At the r2SCAN+rVV10 level, AlMe3 adsorbed on β-Si3N4(0001) with 6.0 Cl and 6.0 NH per nm² (molecularly adsorbed at 0.67 per nm²) (remark: at best metastable, as a reacted form is lower in r2SCAN+rVV10) shows a shortest interfacial Al-Cl bond, adsorbate Al to substrate Cl of 2.89 Å.
According to r2SCAN+rVV10, AlMe3 adsorbed on chlorinated α-Al2O3(0001), with 5.1 terminal Cl and 5.1 bridging OH per nm² (molecularly adsorbed at 0.73 per nm²) (remark: at best metastable, as a reacted form is lower in r2SCAN+rVV10) has a shortest interfacial Al-Cl bond, adsorbate Al to substrate Cl of 2.64 Å and a largest Al-C bond length change, adsorbed minus free molecule of 0.041 Å.
According to r2SCAN+rVV10, AlMe2Cl adsorbed on α-cristobalite SiO2(101) with 4.9 Cl per nm² (coverage 0.61 per nm², intact) (remark: at best metastable, as a reacted form is lower in r2SCAN+rVV10) has a shortest interfacial Al-Cl bond, adsorbate Al to substrate Cl of 2.63 Å and a largest Al-Cl bond length change, adsorbed minus free molecule of 0.028 Å.
According to r2SCAN+rVV10, AlCl3 adsorbed on Cu(100), with half a layer of Cl in fourfold hollows (c(2×2)) (molecularly adsorbed at 0.99 per nm²) has a shortest interfacial Al-Cl bond, adsorbate Al to substrate Cl of 2.44 Å and a largest Al-Cl bond length change, adsorbed minus free molecule of 0.031 Å.